Compound	System	Method	Remark	Segregation energy at the most favourable site relative to the corresponding bulk CuAl$_2$ site, negative if bound [eV]
Ru on the Cu site at the (112)[1-10] symmetric tilt grain boundary of θ-CuAl$_2$	with 1.21 solute atoms per square nanometre	DFT (PBEsol)	not checked against measurements; may include another fault beside the boundary; a lower structure may exist	-0.84